| Compound | Space group | Theory | Result |
|---|---|---|---|
| hexagonal Zr2B2P | P-6m2 | r²SCAN | density 5.80 g/cm³; energy above competing phases 177 meV/atom; cohesive energy 6.51 eV/atom; states at Fermi level 0.34 per eV per atom |
| hexagonal ZrSc2O2S2 | P6_3/mmc | r²SCAN | energy of formation -2.92 eV per atom |
| monoclinic InSc2KTe4 | P2/m | HSEsol | net moment 0.00 μB per atom |
| rhombohedral BiTlGe3Te5 | R3m | HSE | calculated band gap 0.19 eV |
| orthorhombic La2NBr3 | Ibam | GGA-PBE | calculated least direct gap 3.02 eV |
| trigonal Be2MgN2 | P-3m1 | HSEsol | calculated band gap 5.39 eV |
| La8(CN2)11I2 | Imm2 | r²SCAN+rVV10 | shear modulus 31 GPa; Young's modulus 83 GPa |
| monoclinic TaMn2As2F3 | Cm | r²SCAN+rVV10 | energy of formation -1.61 eV per atom |
| Pb2FeNbO6 | Amm2 | r²SCAN+U | volume 13.2 Å³ per atom |
| rhombohedral Os3Ru3Th2B2 | R-3m | r²SCAN | density 14.67 g/cm³; energy above competing phases 56 meV/atom; cohesive energy 7.14 eV/atom; states at Fermi level 0.46 per eV per atom |
| monoclinic AuRbI3 | C2/m | r²SCAN+rVV10 | density 5.54 g/cm³; energy above competing phases -10 meV/atom; cohesive energy 2.55 eV/atom |
| monoclinic AlMnOF5 | Pc | r²SCAN+U | energy of formation -3.02 eV per atom |
| tetragonal Ga2Ir2Ba | I4/mmm | r²SCAN | bulk modulus 71 GPa |
| orthorhombic Be2CaO3 | Cmc2_1 | r²SCAN | shear modulus 88 GPa; Young's modulus 222 GPa |
| Cr2GeAs | P21 | GGA-PBE | volume 13.7 Å³ per atom |
| LiLuO2 | Pbca | HSE | net moment 0.00 μB per atom |